Task: estimate the DFT (r2SCAN) result for an H atom (neighbours Ga at 1.54 Å (which has 3 O); nearest O at 2.80 and 2.81 Å) at interstitial H (charge -1; as H on metal; nearest metals Ga at 1.5 Å, Ga at 3.6 Å, Ga at 3.6 Å and Zn at 3.9 Å) in low-density a-InGaZnO4 model with ρ = 4.75 g·cm⁻³ (remark: such values missed their lab check, which had only other elements; a learned potential made the glass; usually not the lowest form at this charge).
Answer: quadrupole coupling C_Q of ²H 0.078 MHz and field-gradient asymmetry η 0.01